DFT results

O substituting for N in Ba4N2F (space group R-3m) (1 in 8) was studied in r2SCAN, where its electronic density of states near the Fermi level (within about 0.4 eV) equals 0.292 states/eV per atom.

Cs2Rb2HgBi2 (space group R-3m, no. 166) was studied in evGW0@r²SCAN, where its computed max. energy gap near E_F equals 1.207 eV and its computed energy separation between the highest filled and lowest empty states equals 1.207 eV.

Within r2SCAN, a P dopant on a N site (6-fold site) in magnesium boron nitride (Mg3BN3) (space group P4/mmm, no. 123) (on 1 of 24 sublattice sites) is found to have a unit-cell edge length a of 3.122 Å, a c lattice constant of 7.942 Å, a ⟨d⟩ from the doped site to its 6 NNs of 2.370 Å and a volume change per atom of 3.712 %.

Within optB86b-vdW, a Zn dopant on a Ni site (next to 4 Al and 8 Ni) in Ni5Al3 (space group Cmmm, no. 65) (on 1 of 20 sublattice sites) is found to have an electronic density of states near the Fermi level (within about 0.4 eV) of 0.479 states/eV per atom.

Within MACE-MPA-0 (machine-learned potential), Fe7Ir (space group I4/mmm) (remark: without LO-TO splitting) is found to have a highest-frequency Γ mode without LO–TO splitting of 257 1/cm.

A Hg dopant on a Zn site in Cd3ZnSe3Te (space group Pm, no. 6) (on 1 of 4 sublattice sites) was studied in HSE06, where its substitutional energy equals 0.96 eV.

Within PET-OMat-S (machine-learned potential), Ba3Ag4Sn2 (space group C2/m) is found to have a lowest optical-branch frequency at the BZ center (negative for an imaginary mode) of 29.57 1/cm.

A P dopant on an As site in Ba2Pt6GeAs (space group R-3m, no. 166) (on 1 of 4 sublattice sites) was studied in PBEsol, where its electronic density of states near the Fermi level (within about 0.4 eV) equals 0.407 states/eV per atom.

LaYNiCu (space group F-43m) was studied in PET-OMat-S (machine-learned potential), where its polycrystalline longitudinal elastic wave velocity v_l equals 3.816 km s⁻¹, its polycrystalline shear wave velocity equals 1.837 km s⁻¹ and its Debye temperature derived from elastic moduli equals 220.3 K.

Within PBEsol, NiAgCu2Al6 (space group P3m1) is found to have a computed energy gap of 0.00 eV.

CaRuB (space group P4/nmm, no. 129) was studied in HSE06 (remark: doubtful: it includes the strain energy of another functional's geometry), where its ΔH_f equals -0.39 eV/atom.

Within r2SCAN, HfV2O7 (space group Pa-3) is found to have a ΔH_f of -2.92 eV/atom.

Within LDA, Ge substituting for Al in InAlTe3 (space group R3m) (1 in 7) is found to have an electronic density of states near the Fermi level (within about 0.4 eV) of 0.333 states/eV per atom.

The (101) surface of Ti4Rh5Al (space group P4/mmm, no. 123) (5.7 Å slab) was studied in r2SCAN, where its electronic density of states near the Fermi level (within about 0.2 eV) equals 0.846 states/eV per atom.

Within HSE06, the (001) surface of SrZnCl4 (space group I41/a, no. 88) (14.3 Å slab) is found to have a VBM depth below vacuum of 8.57 eV.

Pd4Ni5 (space group I4/mmm) was studied in HSE06 (remark: doubtful: the cells may be in different spin or electronic states, so their differences needn't come from the stated change), where its electronic density of states near the Fermi level (within about 0.4 eV) equals 0.407 states/eV per atom, its spin polarization near the Fermi level equals -56.60 % and its max. atomic spin moment m_s equals 1.037 μB.